| Formula | Symmetry | Method | Vibrational free energy F$_{vib}$ at T = 50 K [meV/atom] | Vibrational free energy F$_{vib}$ at T = 100 K [meV/atom] | Vibrational free energy F$_{vib}$ at T = 200 K [meV/atom] | Vibrational free energy F$_{vib}$ at T = 298 K [meV/atom] | Vibrational free energy F$_{vib}$ at T = 600 K [meV/atom] | Vibrational free energy F$_{vib}$ at T = 1000 K [meV/atom] |
|---|---|---|---|---|---|---|---|---|
| As$_2$CaGa$_2$ | R$\bar{3}$m, No. 166 | r²SCAN | 30 | 26 | 6 | -24 | -160 | -400 |
| In$_4$LaNi | Cmcm, No. 63 | r²SCAN | 20 | 13 | -14 | -54 | -218 | -496 |
| GaLaSe$_2$ | Pm, No. 6 | r²SCAN+rVV10 | 23 | 18 | -5 | -40 | -191 | -451 |
| spinel Y2CdSe4 | Fd-3m | r²SCAN+rVV10 | 24 | 18 | -6 | -41 | -194 | -456 |
| antifluorite magnesium stannide | Fm$\bar{3}$m, No. 225 | r²SCAN | 30 | 27 | 8 | -22 | -156 | -393 |
| I$_2$Te$_2$Th | C2/m, No. 12 | r²SCAN+rVV10 | 14 | 5 | -29 | -75 | -262 | -568 |
| BFKO$_4$P | Cc, No. 9 | r²SCAN | 98 | 97 | 88 | 74 | 0.0 | -148 |
| Br$_6$CaRb$_4$ | R$\bar{3}$c, No. 167 | r²SCAN+rVV10 | 14 | 5 | -29 | -75 | -260 | -566 |
| Al$_2$Se$_2$Te$_2$Zn | P1, No. 1 | r²SCAN+rVV10 | 32 | 27 | 7 | -25 | -163 | -406 |
| delta-manganese orthogermanate | - | r²SCAN+U | 65 | 64 | 56 | 41 | -42 | -208 |
| MnP-type NiSi | Pnma | r²SCAN | 49 | 48 | 38 | 19 | -79 | -267 |
| La$_6$O$_{12}$Rh | R$\bar{3}$, No. 148 | r²SCAN | 51 | 49 | 37 | 16 | -87 | -281 |
| 1T-hafnium disulphide | - | r²SCAN+rVV10 | 39 | 36 | 20 | -6 | -127 | -346 |
| As$_4$CdIn$_2$Si | I$\bar{4}$2m, No. 121 | r²SCAN+rVV10 | 31 | 26 | 5 | -28 | -168 | -414 |
| La$_3$N$_6$Nb$_2$ | I4/mmm, No. 139 | r²SCAN | 56 | 54 | 41 | 20 | -82 | -274 |
| AlBLi$_2$O$_4$ | P2$_1$/c, No. 14 | r²SCAN | 99 | 98 | 93 | 82 | 20 | -114 |
| MgNa$_2$O$_4$Si | Pc, No. 7 | r²SCAN | 76 | 75 | 66 | 51 | -29 | -190 |
| titanium monoselenide (TiSe) | Pnma, No. 62 | r²SCAN | 36 | 33 | 18 | -7 | -127 | -346 |
| Al$_5$CuSe$_8$ | F$\bar{4}$3m, No. 216 | r²SCAN | 36 | 33 | 16 | -10 | -134 | -358 |
| As$_2$GeK$_2$ | Ibam, No. 72 | r²SCAN+rVV10 | 24 | 18 | -7 | -43 | -198 | -464 |
| Mg6MnVO8 | P4/mmm | r²SCAN+U | 69 | 69 | 63 | 51 | -22 | -175 |
| tavorite-type vanadium fluorophosphate | - | r²SCAN+U | 89 | 88 | 81 | 69 | -2 | -148 |
| CCaO$_5$Te | Pbca, No. 61 | r²SCAN | 87 | 85 | 76 | 59 | -24 | -186 |
| IrO$_6$PtZn | P$\bar{3}$1c, No. 163 | r²SCAN | 70 | 68 | 59 | 43 | -42 | -209 |